Computed values

[r2SCAN+rVV10] half-Heusler HfCoSb, (1 1 1) surface, without spin polarization (remark: may be polar): surface energy per unit area = 2.22 J/m²
[r2SCAN] Ta2Co9Ga [P-3m1, trigonal]: formation energy = -0.02 eV/atom
[HSE06] Ba8Cr7ThF48 [R-3]: theoretical bandgap = 2.96 eV
[HSE06] Rb2NaVSe4 [Fddd]: theoretical bandgap = 2.21 eV
[r2SCAN+rVV10] CaLa7Si8Te24 [R3, rhombohedral]: crystallographic density D_x = 5.04 g/cc, energy relative to competing phases = 113 meV per atom, energy of cohesion = 4.14 eV/atom, D(E_F) = 0.49 per eV per atom
[r2SCAN] CsLuAu2Sb2 [P-3m1, trigonal]: crystallographic density D_x = 8.69 g/cc, energy relative to competing phases = -29 meV per atom, energy of cohesion = 3.57 eV/atom, D(E_F) = 0.20 per eV per atom
[r2SCAN] MgTa36Si17C18 [P-6m2, hexagonal], (10-10) surface: surface energy per unit area = 2.07 J/m²
[r2SCAN+rVV10] ScZrRh2SbTe [P-4m2, tetragonal], (1 1 1) surface (remark: may be polar): surface energy per unit area = 1.79 J/m²